Computed values

According to r2SCAN+rVV10, Mn substituting for Ta in L12 TaIr3 (space group Pm-3m) (1 in 8) (remark: doubtful) has a ΔE_sub of 2.08 eV. At the MACE-MPA-0+D3(BJ) (machine-learned potential) level, Sc substituting for Ti in Ca4TiN4 (space group P-1) (1 in 4) shows a ΔE_sub of 1.29 eV. According to DFT-r2SCAN, Mn replacing Ti in Ti-Cu-Al compound TiCu2Al (space group No. 225) (1 of 8 replaced) has a ΔE_sub of 0.63 eV. At the DFT-HSE06 level, Zn replacing Al in Co-Al compound CoAl2 (space group No. 123) (1 of 16 replaced) shows a ΔE_sub of 0.51 eV. According to DFT-HSE06, Se substituting for Bi in Hf2Ni2GaBi (space group Fdd2) (1 in 4) (remark: doubtful: it includes the strain energy of another functional's geometry) has a ΔE_sub of -0.44 eV. At the SevenNet-0 (machine-learned potential) level, Hf replacing Ti (site 1 of 2) in AlC2SiTi4 (space group No. 187) (1 of 16 replaced) shows a ΔE_sub of -0.04 eV. According to DFT-HSE06, Sb replacing Cu (site 2 of 2) in AsCu3Se4 (space group No. 121) (1 of 12 replaced) has a ΔE_sub of 1.65 eV. At the DFT-r2SCAN level, Sb replacing Bi in Ga-Sn-Bi compound Ga2SnBi2 (space group No. 139) (1 of 10 replaced) (remark: doubtful: it includes the strain energy of another functional's geometry) shows a ΔE_sub of 0.04 eV. At the optB88-vdW level, Pb replacing Ag (6-fold site) in silver sulfide (Ag2S) (space group No. 63) (1 of 16 replaced) (remark: doubtful: it includes the strain energy of another functional's geometry) shows a ΔE_sub of 0.51 eV. At the DFT-r2SCAN level, Ti substituting for In in In2S3 (space group R-3c) (1 in 16) (remark: doubtful: the run may have ended in a false, metastable or unconverged electronic or spin state) shows a ΔE_sub of -1.53 eV. According to PET-OMat-S (machine-learned potential), Zn replacing Co in Fe-Co-Al compound Fe3Co4Al (space group No. 123) (1 of 16 replaced) has a ΔE_sub of 0.70 eV. At the DFT-HSE06 level, Mn replacing Ag in silver gallium selenide (AgGa2Se4) (space group No. 111) (1 of 4 replaced) (remark: doubtful) shows a ΔE_sub of -2.25 eV. According to SOGGA11, Co replacing Pt in Ta-Pt compound TaPt2 (space group No. 139) (1 of 18 replaced) (remark: doubtful: it includes the strain energy of another functional's geometry) has a ΔE_sub of 1.05 eV. According to DFT-PBEsol, Ga substituting for B in Al3B2As5 (space group I-4m2) (1 in 10) has a ΔE_sub of -1.36 eV. At the DFT-HSE06 level, As substituting for N in Zr3GaN2 (space group P63/mmc) (1 in 12) shows a ΔE_sub of 3.61 eV. At the r2SCAN+D3(BJ) level, Ge replacing P (site 2 of 2) in Al6As3GaP4 (space group No. 44) (1 of 8 replaced) shows a ΔE_sub of 2.56 eV. According to MACE-MPA-0 (machine-learned potential), Al substituting for Be in NaLiBe2P2 (space group P-3m1) (1 in 8) has a ΔE_sub of 0.27 eV. According to r2SCAN+D3(BJ), P replacing Se (site 1 of 2) in Hg2SeTe3Zn2 (space group No. 6) (1 of 4 replaced) has a ΔE_sub of 1.10 eV. According to DFT-PBEsol, Ga replacing Cu in copper aluminum telluride (CuAlTe2) (space group No. 122) (1 of 10 replaced) has a ΔE_sub of 1.29 eV. At the DFT-HSE06 level, Te substituting for As (6-fold site) in As2Se3 (space group C2/m) (1 in 12) (remark: doubtful: it includes the strain energy of another functional's geometry) shows a ΔE_sub of 1.16 eV. At the DFT-r2SCAN level, Sc substituting for Hf in HfNiCuIn (space group P-3m1) (1 in 8) shows a ΔE_sub of -0.32 eV. According to DFT-r2SCAN, Ge replacing Al (next to 6 Al, 2 Nb, 2 Ti and 2 W) in Ti-Nb-W-Al compound TiNbWAl5 (space group No. 123) (1 of 20 replaced) has a ΔE_sub of 0.70 eV. According to DFT (LDA), In substituting for Sb (site 2 of 3) in hexagonal Sb2Te (space group P-3m1) (1 in 24) (remark: doubtful: it includes the strain energy of another functional's geometry) has a ΔE_sub of -0.36 eV. According to r2SCAN+rVV10, S substituting for Se (next to 2 Ir and 1 Ni) in IrNiSe4 (space group C2/m) (1 in 24) (remark: doubtful: it includes the strain energy of another functional's geometry) has a ΔE_sub of -0.18 eV.